DFT results

baddeleyite-type hafnium dioxide, C dopant on an O site neighboring a S dopant on an O site (CO–SO), most stable configuration of each charge state by r²SCAN (remark: not checked against measurements) → relaxation volume at charge -2, Fermi level at the top of the valence band 13.1 Å3, Ω_rel for q = -2 with EF at the conduction-band minimum 11.4 Å3, gradient of formation energy against tensile biaxial strain, (001) plane, charge -2, p-type limit (EF at VBM) -409 meV/%, strain sensitivity of the charged-state formation energy at the VBM, q = -2, uniaxial tensile stress along [100], signed per unit tensile strain -145 meV/%